Calculated properties

| Compound | System | Method | Remark | Distance from the attacked Ge to the leaving S [Å] | Distance from the attacked Ge to the molecule's N [Å] | Distance from the molecule's N to the transferred H [Å] | Distance from the leaving S to the transferred H [Å] |
|---|---|---|---|---|---|---|---|
| GeS2 glass | reaction Ge-S + NH3 → Ge-NH2 + H-S of one molecule with one Ge-S bond, product structure from scission of a representative 2.23 Å bond in a 109° Ge–S–Ge bridge, target Ge originally bound to 4 S, departing S to 2 Ge | r2SCAN+rVV10 | a learned potential made the glass; other bonds change too | 3.60 | 1.93 | 3.78 | 1.35 |